Simulation summary

According to PBE0-D3(BJ), the gas-phase reaction AuMe3(PMe3) → AuMe3 + PMe3 (remark: this method missed its lab check) has a ΔH_diss(298 K) of the bond of 181.9 kJ/mol and an entropy of reaction at 298 K and 1 bar of 180 J/(mol K).

According to PBEsol, the band of the bend of SiH bonded to Ge and two Si (2 modes per cell) at the reacting site before the step SiH4(g) → SiH3* + H* (at two bonded surface atoms (bare Ge and bare Ge)) on Si(110) covered with hydrogen except at the reacting site (cell covering 1.3 square nanometres) (remark: not checked against measurements; rough, from few k-points) has an in-plane IR intensity per cell (x + y) of 510 km/mol.

At the r2SCAN+rVV10 level, a gain peak (mostly the wag of CH2 bonded to C and S) in the infrared difference spectrum (after less before, reacting groups only, field normal to the surface, 20 cm-1 line width) of the step OH* + EtSH → SEt* + H2O on hydroxylated monoclinic HfO2(-111), with 2.3 terminal OH and 2.3 bridging OH per nm² (1.3 nm² cell) (remark: not checked against measurements; the product may have lower forms) shows an integrated absorption intensity A gained per cell, as for one IR line of equal height of 4.9 km/mol.

According to r2SCAN on HSE06 geometries, a defect pair of an O interstitial and Sn on the Ga site in monoclinic InGaZnO₄ in P2/m (Ga and Zn ordered in rows, charge 0, spin 1/2, about C1 symmetry, nucleus: Sn with 6 O at 2.00 to 2.21 Å, part of the defect, 3.9 Å from the atom with the most spin) (remark: this charge is never the stable one) has an integrated spin magnetization in the atom's Voronoi volume of 0.001 electrons.

At the CCSD(T)//ωB97X-D3(BJ) level, gaseous TaH2 (name: tantalum dihydride) (remark: not checked against measurements; a ground state's spin is unsure; spin-contaminated; not a one-electron transition, so may not be a spectrum's first strong band) shows a vertical electron affinity (VEA) of 0.98 eV.

According to PBE0-D3(BJ)//ωB97X-D3(BJ), the gas-phase dissociative ionization e⁻ + BClBr → BBr + Cl⁺ + 2 e⁻ (remark: not checked against measurements) has a thermochemical threshold E_th(0 K) of 16.82 eV.

According to r2SCAN+rVV10, 4H hexagonal LaErO3 (stress-free, space group P1) (remark: not checked against measurements; the 4H hexagonal cell is probably only metastable; the 4H hexagonal cell is partly reconstructed; the 4H hexagonal cell's phonons weren't tested) has a smallest lattice constant of 5.846 Å, a second-longest lattice constant of 6.121 Å, a length of the longest unit-cell vector of 10.157 Å, a formula unit volume V_fu of 75.73 Å3 and a largest deviation of an atom from its ideal position of 1.59 Å.

At the r2SCAN+rVV10 level, a (112̄0) slab in vacuum with 3 cation layers cleaved from bulk wurtzite AlN (space group P6_3mc) (pristine surface) (remark: not checked against measurements) shows a ⟨d_bond⟩ in cation layer 1 from the surface (both faces averaged) of 1.817 Å and a ⟨d_bond⟩ in cation layer 2 from the surface (both faces averaged) of 1.886 Å.

According to harmonic transition-state theory on rev-vdW-DF2, CH₃OH* → CH₂OH* + H* on Al/Sc-terminated Al₃Sc(111) (remark: this method missed its lab check on barriers) has a lg(k_fwd/s⁻¹) at 200 °C of -1.7, a lg(k_fwd/s⁻¹) at 300 °C of 0.7, a lg(k_fwd/s⁻¹) at 400 °C of 2.4, a base-10 logarithm of the per-site reverse rate constant in s⁻¹ at 300 °C and unit coverages of 1.9 and a log10 of the fraction of gas-phase collisions with the surface that lead to reaction at 300 °C of -7.6.

According to r2SCAN with half a core hole, an O atom (neighbours In at 2.09 Å (which has 5 O), In at 2.12 Å (5 O), In at 2.23 Å (7 O)) in amorphous In₂O₃ (defect-free quenched configuration #1, spectral broadening 1 eV, measured ZnO peak used as the energy calibration standard) (remark: such values missed their lab check; a learned potential made the glass) has a leading-edge position of the O K-edge XAS at σ_abs = 0.25 Mb of 530.79 eV, an O K-edge XAS centroid (528–548 eV) of 538.50 eV, a 1st peak energy in O K-XANES (of 3 peaks) of 532.8 eV, a photon energy of O K-edge absorption peak 2 of 3 of 539.4 eV and an O K-edge absorption peak energy (3rd of 3 peaks) of 546.2 eV.

At the ωB97M-V without VV10//ωB97X-D3(BJ) level, gaseous GaH(OMe) (name: hydrido(methoxo)gallium) (remark: not checked against measurements) shows a mean electronic polarisability at zero frequency of 8.01 Å3.

At the B2GP-PLYP-D3(BJ)//ωB97X-D3(BJ) level, gaseous NH2OH (name: hydroxylamine) shows an ionisation energy (vertical) of 10.61 eV and an adiabatic ionization energy of 9.06 eV.

According to ωB97M-V//ωB97X-D3(BJ), the Al(CH₃)₂Cl···Si(CH₃)(OSiH₃)₃ product complex formed from Al(CH₃)₃ and SiCl(OSiH₃)₃ in the gas phase (singlet; second reactant: a molecular model of a chloride; surface modeled: silica) (remark: not checked against measurements) has an enthalpy change from the free reactants at 298 K of -164.4 kJ/mol.

According to DD-RSH-CAM, O on N's site in GaAl7N8 in Cm (an ordered alloy, on the 4b site with 3 Al + 1 Ga neighbours at a mean 1.90 Å) (remark: a lower state may be missing; this method missed its lab check) has an ε(-/+) − E_v of 5.15 eV and an E_c − ε(-/+) of 0.83 eV.

According to PBE0-D3(BJ)//ωB97X-D3(BJ), the gas-phase ion-pair formation e⁻ + Ir(CO)(NH3) → Ir(NH3)⁻ (as loosely held pieces) + CO⁺ + e⁻ (remark: not checked against measurements) has a thermochemical threshold E_th(0 K) of 16.86 eV.

According to HISS, a Si dangling bond (backed by one Ge, one O and one Si) with added S near the interface of HfO2/SiO2 on Si0.75Ge0.25(001) strained to Si (0.6 Å into the Si0.75Ge0.25 from interface 1, the upper (001) face of Si0.75Ge0.25 against SiO2) (remark: one site in one model; a lower structure may be missing; the passivant also bonds to other atoms; the defect moves or rebonds away from this site; the same calculation in HSE06 missed its lab check) has a thermodynamic charge transition level ε(+1/-1) referenced to the Si₀.₇₅Ge₀.₂₅ valence band maximum of 0.44 eV.

At the PBEsol ΔSCF on r2SCAN+rVV10 geometries level, an N atom (bonded to 3 Ru of the surface) of adsorbed atomic N on adsorbate-free Ru(0001) (at a coverage of 0.99/nm²) shows a N 1s binding energy (referenced to the Fermi level, calibrated to one measured line) of 397.30 eV.

According to r2SCAN+rVV10, the reaction Ga* + F* + Sn(acac)2(g) → Ga(acac)* + SnF(acac)(g) at a top Ga atom (originally bonded to 6 F) on hexacoordinate site on the (011̄2) face of GaF₃ (simulation cell with a 2.01 nm² cross-section parallel to the surface) (remark: not checked against measurements) has a reaction energy of the ligand uptake step of -1.46 eV.

At the scalar-relativistic LDA level, the isolated neutral Ti–Ga diatomic system (lowest-energy electronic solution found, vs. two non-interacting atoms) (remark: not checked against measurements) shows an interatomic potential energy U(r) at r = 1.2 Å of 37.12 eV, an interatomic potential energy U(r) at r = 1.3 Å of 23.50 eV, an interatomic potential energy U(r) at r = 1.4 Å of 14.86 eV, an interatomic potential energy U(r) at r = 1.5 Å of 9.032 eV, an interatomic potential energy U(r) at r = 1.6 Å of 5.186 eV and an interatomic potential energy U(r) at r = 1.8 Å of 1.026 eV.

At the LAK level, orthorhombic LuPtAl in Pnma (after r2SCAN structural relaxation, unit cell with b < a < c) shows a ballistic conductance per unit area across the (001) plane of 0.315 ×10¹⁵ S/m², a ballistic conductance per unit area across the (100) plane of 0.417 ×10¹⁵ S/m², a ballistic conductance per unit area across the (010) plane of 0.435 ×10¹⁵ S/m², a ballistic conductance per unit area across the (110) plane of 0.450 ×10¹⁵ S/m², a ballistic conductance per unit area across the (101) plane of 0.411 ×10¹⁵ S/m² and a ballistic conductance per unit area across the (011) plane of 0.420 ×10¹⁵ S/m².

According to HSE06, wz-AlN with Zr and compensating vacancies on 6.25% and 2.08% of the cation lattice sites, respectively (stress-free, Al₄₄Zr₃N₄₈ SQS supercell, one configuration) (remark: this method missed its lab check) has a calculated energy gap (counting any defect levels) of 3.8 eV.

According to r2SCAN+rVV10, a slab model of the antipolar orthorhombic Pbca ZrO₂ (100) surface (free-standing, 6 cation layers) (Miller indices referred to a 10.1 × 5.3 × 5.1 Å cell, 1 HCl adsorbed per 27 Å² surface cell on each side) (remark: not checked against measurements) has a surface energy per unit area (mean of both faces, relative to the crystal and free HCl at 0 K) of 0.8 J m-2, a total energy referenced to the bulk monoclinic (P21/c) crystal and isolated HCl molecules at T = 0 K of 247.0 meV per cation, an E(parent bulk) − E(monoclinic P21/c bulk) of 21.0 meV per cation and a total-energy change on adsorption per HCl added to the pristine slab (negative if stabilizing) of -2.182 eV.

According to ωB97X-D3(BJ), gaseous AlH(nBu)⁻ (singlet, anion of: butylhydridoaluminium) has a ZPVE of 3.434 eV.

At the HISS level, near-interface trivalent silicon (two Si back bonds, one O back bond), HfO₂ on Si(001) (0.4 Å into the Si from interface 1, the upper (001) face of Si against HfO2, total charge +1, reaction: among the atoms of Si-H + H in a bond of the channel, a step that breaks Si-H, Si-O and Si-H and forms Si-Si, Si-H, O-H and Hf-O) (remark: one path at one site in one model; a more direct path may be much lower; not checked against measurements) shows a saddle-point energy measured from the separated neutral dangling bond, H₂ in vacuum and a hole at the valence band maximum of silicon of 0.30 eV.

According to CCSD(T)//ωB97X-D3(BJ), gaseous SnH2(NCMe) (name: (acetonitrile)dihydridotin) (remark: not checked against measurements) has an ionisation energy (vertical) of 7.60 eV, an adiabatic ionization energy of 7.11 eV, an EA_ad (anion is a loosely bound fragment complex) of 1.06 eV and a vertical detachment energy (VDE) of the anion as a loosely bound fragment complex of 1.60 eV.

According to transition-state theory on rev-vdW-DF2//r2SCAN+rVV10, the reaction MoO2Cl2 → MoO2Cl* + Cl* at a full inhibitor layer of aniline (bound by aniline → aniline*; 0.9 per nm²) on amorphous Al2O3 with 7.2 F per nm² (1.11 nm² cell, gas at 10 Pa) (remark: not checked against measurements; from a constrained structure, not a true saddle; one patch of a glass that a learned potential made; the constraint may raise the top; the slab has a lower form; with estimated vibrations) has an Arrhenius activation energy at 400 °C, relative to the adsorbed state of 0.65 eV, a lg(k/s⁻¹) for the reaction starting from the adsorbed state, 400 °C of 8.4 and a log₁₀ of the forward reaction rate per surface site (s⁻¹) at 400 °C, back reaction ignored of 0.4.

According to CCSD(T)//PBE0-D3(BJ), the gas-phase reaction SiH2Br2 + NH3 → SiHBr2(NH2) + H2 has a reaction enthalpy change, ΔH_rxn (298 K) of -56.7 kJ/mol.

At the PBEsol ΔSCF on r2SCAN+rVV10 geometries level, a Si atom (in a molecule with no bond to the surface; bonded to 3 O and C) of intact adsorbed SiPh(OMe)3 on amorphous SiO₂ surface at a coverage of 4.1 OH per nm² (at a coverage of 0.69/nm²) (remark: not checked against measurements; one small patch, and a learned potential made the glass; the surface is metastable, as it has a lower form) shows a core-level Si 2p3/2 binding-energy shift (relative to Si bonded to 3 O and C in gaseous SiPh(OMe)3) of 0.36 eV.

At the scalar-relativistic MP2 level, the isolated neutral Be–Mn diatomic system (lowest-energy electronic solution found, vs. two non-interacting atoms) (remark: not checked against measurements) shows an interatomic potential energy U(r) at r = 0.35 Å of 616.4 eV, an interatomic potential energy U(r) at r = 0.4 Å of 437.8 eV, an interatomic potential energy U(r) at r = 0.45 Å of 321.9 eV, an interatomic potential energy U(r) at r = 0.5 Å of 242.5 eV, an interatomic potential energy U(r) at r = 0.6 Å of 141.1 eV and an interatomic potential energy U(r) at r = 0.7 Å of 81.76 eV.

At the ωB97X-D3(BJ) level, gaseous Mo(cod)(CO)3 (name: tricarbonyl(1,5-cyclooctadiene)molybdenum) shows a ZPVE of 5.708 eV.

According to r2SCAN+rVV10, an O vacancy near the interface of amorphous Al2O3 on amorphous InGa3Zn2O8 (1.2 Å into the amorphous Al2O3 from interface 1, total charge 0, reaction: the O vacancy + H2 → 2 H on its cations) (remark: one path at one site in one model; not checked against measurements) has an initial-state energy, E_IS, with the lone neutral site and H₂ in the gas phase as the energy zero of 0.55 eV and a transition-state energy relative to the isolated neutral site and gas-phase H₂ of 1.10 eV.

At the CCSD(T)//ωB97X-D3(BJ) level, gaseous benzotriazole (remark: more diffuse functions might bind the anion more; the ion is at best metastable; a dipole-bound anion wouldn't show in this basis) shows an adiabatic electron affinity of -0.13 eV.